Compound  Symmetry  Case  Theory  Calculated largest E<sub>g</sub> near the Fermi energy [eV]  Calculated highest occupied to lowest unoccupied eigenvalue gap [eV]
B<sub>4</sub>Mg  Pnma, #62  Pd dopant on a Mg site, substitution level 1/8  OFR2  0.381  0.000